{"compound": "KGa2SbSe2", "space_group": "P-4m2", "method": "HSE06 hybrid DFT", "calculated E_gap [eV]": 0.8}
{"compound": "Rb3Al2(NO2)F10", "space_group": "Pmm2", "method": "HSE06 hybrid DFT", "calculated E_gap [eV]": 3.8}
{"compound": "NbSbS3", "space_group": "Pnma", "method": "optB86b-vdW", "calculated E_gap [eV]": 0.0}
{"compound": "Na2MgMn2P2F2", "space_group": "I4/mmm", "method": "r2SCAN meta-GGA", "calculated E_gap [eV]": 0.8}